{"compound": "AlBr3(ads) on Mo(111)", "method": "rev-vdW-DF2", "remark": "this method missed its lab check; some starts fell apart, so it may be short-lived", "surface binding energy of the adsorbate, Eb (negative if bound) [eV]": -4.18, "formation energy (reference species: Al(s), HBr(g), H2(g)) [eV]": -7.18}
{"compound": "electron-induced dipolar dissociation of gaseous GaFI2 into F⁻ and GaI2⁺", "method": "ωB97M-V//ωB97X-D3(BJ)", "remark": "not checked against measurements", "thermodynamic threshold (T = 0 K) [eV]": 9.10}
{"compound": "Si-I", "system": "(S_{Si} + Ni_{i}) complex, total magnetic moment 1 μB for q = +1 and 0 μB for q = 0, metastable configuration at q = +1", "method": "r2SCAN meta-GGA", "remark": "it has rearranged away from the named sites; such values missed their lab check", "structural relaxation energy of the q = +1 state from the atomic positions of the q = 0 state [eV]": 0.16, "Huang–Rhys factor for lattice relaxation after the charge-state change 0 → +1, evaluated in charge state +1": 12, "effective phonon energy ħΩ in charge state +1, along the +1/0 configuration coordinate [meV]": 13, "structural relaxation energy of the q = 0 state from the atomic positions of the q = +1 state [eV]": 0.18, "Huang–Rhys factor for lattice relaxation after the charge-state change +1 → 0, evaluated in charge state 0": 11, "effective phonon energy ħΩ in charge state 0, along the +1/0 configuration coordinate [meV]": 16}
{"compound": "SiH3F* on Si-terminated t-MoSi2(112)", "method": "r²SCAN+rVV10//rev-vdW-DF2", "remark": "the same calculation in rev-vdW-DF2 missed its lab check on binding energies", "harmonic free energy of adsorption at 10 Pa and 200 °C [eV]": 0.75, "harmonic free energy of adsorption at 10 Pa and 300 °C [eV]": 0.96, "harmonic free energy of adsorption at 10 Pa and 400 °C [eV]": 1.16}
{"compound": "the aqueous cleavage of the Si-O bond of Si(OSiH3)3-OH (a cluster model of SiO2) by H3PO4 with H3O⁺", "system": "3 further explicit waters, etchant at 1 mol/L, its parts already together, associative path", "method": "LC-ωPBE-D3(BJ)/SMD//B3LYP-D4", "remark": "this method missed its lab check; in ωB97M-V/SMD it lies below a neighboring minimum, so is no barrier from that side", "G(TS2) − G(separated reactants) for the Si–O bond-breaking step at 25 °C [kJ/mol]": 46.3}
{"compound": "C on Si's site near the interface of SiO2 on the polar faces of 4H-SiC", "system": "3.2 Å into the 4H-SiC from interface 1, the Si face, (0001), of 4H-SiC against SiO2, at a site bonded to 4 C", "method": "r2SCAN meta-GGA", "remark": "one site in one model; one charge is only metastable; the same calculation in HSE06 missed its lab check", "thermodynamic transition level ε(+1/0) relative to the 4H-SiC valence band maximum [eV]": -0.50, "thermodynamic transition level ε(0/-1) relative to the 4H-SiC valence band maximum [eV]": 2.78}
{"compound": "YRuSi", "space_group": "Pnma", "system": "r2SCAN cell and atomic positions, with c > a > b", "method": "HSE06 + Boltzmann transport with a constant mean free path", "remark": "the same calculation in r2SCAN missed its lab check; so anisotropic that a polycrystal's value can lie far from the mean", "normal Hall coefficient at 295 K (low field along a, negative for n-type conduction) [×10⁻¹⁰ m³/C]": 4.56, "ordinary Hall effect (OHE) coefficient in a weak b-axis magnetic field at 295 K (negative for electrons) [×10⁻¹⁰ m³/C]": 14.2, "ordinary part of the weak-field Hall coefficient at 295 K for H//c (RH < 0 if electron-like) [×10⁻¹⁰ m³/C]": 5.89, "295 K ordinary Hall coeff. (low field, avg. over directions, − for electrons, + for holes) [×10⁻¹⁰ m³/C]": 8.22}
{"compound": "Heusler Ni2ZrGa", "space_group": "Fm-3m", "system": "r2SCAN structure", "method": "r²SCAN + Boltzmann transport with a constant relaxation time", "remark": "this method missed its lab check on Hall coefficients for a constant mean free path; the lattice has imaginary phonons at 295 K in one or more functionals; the mean Hall coefficient's sign depends on the scattering that is assumed", "low-field ordinary Hall constant at 295 K (positive if hole-like) [×10⁻¹⁰ m³/C]": 0.315}
{"compound": "B2 on the silicon-terminated IrSi(011) surface, Miller index referred to axes b < a < c", "method": "rev-vdW-DF2", "Bader net charge Q_ads [e]": 0.05, "work function change upon adsorption at one adsorbate per 1.57 nm² [eV]": -0.06, "top harmonic vibrational frequency of the adsorbed species [cm^-1]": 884}
{"compound": "aqueous conversion of H4P2O7 (singlet, closed by a hydrogen bond from an acidic OH to another of its oxygens, protonated at phosphoryl O ×4) to H4P2O7 (singlet, protonated at phosphoryl O ×4)", "system": "ligand, in any protonation state: pyrophosphate", "method": "LC-ωPBE-D3(BJ)/SMD//B3LYP-D4 with no outer waters", "remark": "not checked against measurements", "ΔG°(25 °C) [kJ/mol]": 0.9}
{"compound": "CuAu-ordered GaAlAs2", "space_group": "P-4m2", "system": "Zr on Al's site, an ordered alloy", "method": "HSE06 hybrid DFT", "remark": "less sure for a partly filled d or f shell; this method missed its lab check", "(+/0) CTL above the VBM [eV]": 1.21, "(+/0) CTL below the CBM [eV]": 0.64}
{"compound": "Ni(iPr-amd)2 adsorbed on Ni/Si-terminated NiSi(111) precovered with 2.6 H per nm²", "system": "1.54 nm² cell, iPr-amd: N,N'-diisopropylacetamidinate", "method": "rev-vdW-DF2", "remark": "this method missed its lab check on clean surfaces; the surface itself rearranges; the layer rearranges into a higher form than its reference, and a lower one may exist; it binds differently on the clean surface", "change in adsorption energy relative to the clean surface (positive = weaker binding) [eV]": 0.63}
{"compound": "amorphous Ta4N with one added Ir atom", "system": "relaxed from the largest voids, site-averaged", "method": "r2SCAN meta-GGA", "remark": "a learned potential made the glass", "Bader effective charge of Ir at its stable site, positive for electron loss [e]": -1.99, "Bader atomic volume of Ir in the relaxed resting position [Å³]": 21.9, "magnetic moment of Ir at rest [μB]": 0.0, "nearest-neighbour distance from Ir at its equilibrium position [angstrom]": 2.51}
{"compound": "bare TiN(100)", "system": "tricarbonyl(trimethylenemethane)ruthenium adsorbed on a full inhibitor layer of benzenethiol (bound by PhSH → C6H5S* + ½ H2; 2.8 per nm²), less one molecule per cell,, 1.78 nm² cell, gas at 10 Pa", "method": "transition-state theory on r²SCAN+rVV10", "remark": "not checked against measurements; its electronic state is in doubt; with estimated vibrations", "base-10 logarithm of the equilibrium fractional coverage of the intact adsorbate at 250 °C, without reactions": -5.1}
{"compound": "ordered Ga0.125Al0.875N", "space_group": "Cm", "system": "point defect Ta_{Ga}, alloy with an ordered atomic arrangement", "method": "DD-RSH-CAM", "maximum stable charge state, q_max [e]": 2, "lowest stable charge state [e]": -1}
{"compound": "amorphous TiO2 film surface with an areal OH density of 4.1/nm²", "system": "reaction Ru(tmm)(CO)3 → Ru(tmm)(CO)2* + CO (Ru(tmm)(CO)3 = tricarbonyl(trimethylenemethane)ruthenium) at a full inhibitor layer of ethanol (bound by EtOH + OH* → C2H5O* + H2O; 4.1 per nm²), less one molecule per cell,, 1.46 nm² surface unit cell", "method": "optB88-vdW//r²SCAN+rVV10", "remark": "not checked against measurements; an unconfirmed saddle; one patch of a glass that a learned potential made", "energy of the transition state with respect to the separated reactants [eV]": 0.81, "reaction barrier from the adsorbed state [eV]": 1.62, "ΔE‡ shift of the TS level by the inhibitor (inhibited − uninhibited, best site on each) [eV]": 0.09}
{"compound": "gas-phase ion-pair formation e⁻ + MoCp(allyl)(CO)2 → MoCp(allyl)(CO)⁻ + CO⁺ + e⁻", "method": "PBE0-D3(BJ)//ωB97X-D3(BJ)", "remark": "not checked against measurements", "thermodynamic threshold (T = 0 K) [eV]": 14.92}
{"compound": "HfS2 on GaS (antiparallel heterobilayer, AbbA AcB stacking)", "system": "site order bottom to top, uppercase = anion, coherently strained layers", "method": "HSE06-D3(BJ) on r²SCAN+rVV10 geometries", "remark": "not checked against measurements; sensitive to the layer spacing, which this method didn't relax", "E_rel (reference stacking: AbbA BaC) [meV per unit cell]": 85.80}
{"compound": "monoclinic ZrO2", "system": "(C_{O} + Si_{Zr}) complex, charge +4, at a 3-fold site of O, C1 symmetry, atom: the defect's C, with 2 O and 1 Si as neighbours", "method": "r2SCAN meta-GGA", "maximum eigenvalue of the atom's 3×3 on-site Hessian block (all other atoms frozen) [eV/Å²]": 69.5, "on-site force constant along the intermediate principal axis (all other atoms fixed) [eV/Å²]": 58.3, "on-site force constant along the softest direction (all other atoms fixed) [eV/Å²]": 16.4}
{"compound": "isolated neutral He–Re diatomic system", "system": "most stable electronic state found, plus sign indicates excess positive charge on the Re side", "method": "scalar-relativistic r²SCAN", "dipole moment with the atoms 0.1 Å apart [D]": 0.12, "dipole moment with the atoms 0.125 Å apart [D]": 0.12, "dipole moment with the atoms 0.15 Å apart [D]": 0.14, "dipole moment with the atoms 0.2 Å apart [D]": -0.05, "dipole moment with the atoms 0.25 Å apart [D]": -0.01, "dipole moment with the atoms 0.3 Å apart [D]": 0.05}
{"compound": "monoclinic As2Se3", "space_group": "P2_1/c", "system": "point defect S_{Se}, Wyckoff 4e, CN = 2 (As), ⟨d⟩ = 2.41 Å, best-case growth for incorporation, μ − μ(element) = -0.28 eV for S and -0.2 eV for Se", "method": "r²SCAN+rVV10 with HSE06 band edges", "remark": "not checked against measurements", "formation energy (charge +2, Fermi level at VBM) [eV]": 0.40, "formation energy (charge 0, Fermi level at VBM) [eV]": -0.01, "formation energy (charge -2, Fermi level at VBM) [eV]": 4.36, "defect formation energy with EF halfway between the VBM and CBM [eV]": -0.01}
{"compound": "gas-phase reaction SnMe4 + HF → SnMe3F + CH4", "method": "CCSD(T)//PBE0-D3(BJ)", "remark": "not checked against measurements; the barrier from the reactants' complex may be much higher", "enthalpy of activation, ΔH‡, at T = 298 K for a single step, with separated reactants as the zero of enthalpy [kJ/mol]": 97.3}
{"compound": "AlMe3 adsorbed on amorphous Al2O3 with 7.2 OH per nm²", "system": "coverage 0.90 per nm², intact", "method": "r²SCAN+rVV10", "remark": "not checked against measurements; one small patch, and a learned potential made the glass; counts from the monomer, though the vapour can be largely dimers; the surface is metastable, as it has a lower form; at best metastable, as a reacted form is lower in r2SCAN+rVV10; a bond of the surface opens", "adsorption energy, negative when adsorption is favourable [eV]": -1.90}
{"compound": "asymmetric 29° grain boundary (3 -1 0)/(-1 1 0) in δ-Ni2Si", "method": "r²SCAN + Landauer transport", "remark": "this method missed its lab check on pure metals' clean boundaries; may depend on the cell's size; a form of nearly equal energy has another resistance; may not be converged", "specific resistance [fΩ m²]": 2.28, "mean electron reflection probability for incidence from the (3 -1 0) grain [%]": 59.5, "mean electron reflection probability for incidence from the (-1 1 0) grain [%]": 61.3, "Landauer–Büttiker conductance per unit area [×10¹⁵ S/m²]": 0.2654}